* Ba2ZnNAs(010) slab (space group P21/m, monoclinic), film 8.3 angstroms in thickness: PBEsol+D3(BJ) ionization energy 2.33 eV
* CaPS3 (space group C2/m, monoclinic), freestanding sheet, 2 monolayers: MS-B86bl ionization energy 6.93 eV